First-principles data

At the PET-MAD-S 1.6 (machine-learned potential) level, tetragonal CaSe2 (space group #140) shows a cell volume per atom of 24.5 Å³/atom. According to TM, rhombohedral ZnMg4S3Se2 (space group #160) has a cell volume per atom of 23.1 Å³/atom. According to DFT (LDA), tetragonal La4GeP (space group #123) has a cell volume per atom of 28.6 Å³/atom. According to PET-OMat-S (machine-learned potential), monoclinic WKCsO2F4 (space group #8) (+3% biaxial strain parallel to (001)) (remark: doubtful: it relaxed to a cell whose proportions differ from the given one's by over 8%) has a cell volume per atom of 21.3 Å³/atom. According to DFT-HSE06, tetragonal Rh2ZrSc (space group #123) has a cell volume per atom of 17.1 Å³/atom. According to r2SCAN+rVV10, RuAlCl6 (space group R-3m) (+2% uniaxial strain along [0001]) (remark: not the ground state) has a cell volume per atom of 30.5 Å³/atom. At the MS-B86bl level, cubic Li3SO4F (space group #215) shows a cell volume per atom of 10.6 Å³/atom. According to SevenNet-0 (machine-learned potential), hexagonal Sc4C2SbTe (space group #187) has a cell volume per atom of 18.1 Å³/atom.